crystal & space group & theory & remark & ω_max(Γ) [cm-1] \\
\hline
Ti3Ru & Cmcm & SevenNet-0 (machine-learned potential) & without LO-TO splitting & 185 \\
Ti3Mo2Pt & P4/mmm & PET-OMat-S (machine-learned potential) & without LO-TO splitting & 273 \\